Calculated properties

According to LAK on r2SCAN geometries, a Ga atom (bonded to 4 O at 1.80 to 1.88 Å) in amorphous Ga$_{2}$O$_{3}$ (a-Ga$_{2}$O$_{3}$) (quenched, defect-free, sample ID 3) (remark: such values missed their lab check; a learned potential made the glass) has a ⁷¹Ga NMR quadrupolar coupling parameter C_Q of -19.0 MHz.

At the PBEsol ΔSCF on HSE06 geometries level, an O atom (bonded to 2 Si at 1.63 to 1.65 Å with an angle of 136°; 2.8 Å from the defect's centre; 1.9 Å into the amorphous SiO2 from the interface) at a Si dangling bond (backed by three O) with added SH (charge 0; 3.3 Å into the amorphous SiO2 from the interface) in a stack of SiO$_{2}$/Si(001) interface (remark: atoms' shifts narrowly missed their lab check; one small model of the interface) shows an O 1s binding energy shift with respect to the same atom without the defect of 0.18 eV, an initial-state contribution to the O 1s core-level shift relative to the same atom without the defect of 0.23 eV and a ΔE$_{B}$^final(O 1s), screening term only, vs. the same atom without the defect of -0.05 eV.